First-principles data

According to r2SCAN, niobium vanadium silicide (NbV$_{2}$Si) (Ama2) ((100) plane strained biaxially by +1%, remaining dimensions unchanged) has a calculated band gap of 0.00 eV.

At the HSE06 level, intermetallic Ir$_{3}$Fe (P6$_{3}$/mmc) (remark: not the ground state) shows a calculated band gap of 0.00 eV.